Simulation summary

With rev-vdW-DF2//r²SCAN+rVV10, we obtain for the reaction O-Hf(C5H5)(NMe2)2* + O3 → O-Hf(NMe2)2(C5H5O3)* (oxidant's insertion; following O-H* + HfCp(NMe2)3 → O-Hf(C5H5)(NMe2)2* + HNMe2; the grafted Hf is bonded to two O of the surface) on hydroxylated m-HfO₂(1̄11) (2.3 terminal OH nm⁻², 2.3 bridging OH nm⁻²) (1.31 nm² surface cell) (remark: not checked against measurements; a barrierless path may exist; one determinant describes ozone poorly) an Ea (relative to the adsorbed state) of 0.25 eV, a saddle-point energy relative to the separated reactants of -0.02 eV and an Ea,rev of 0.95 eV.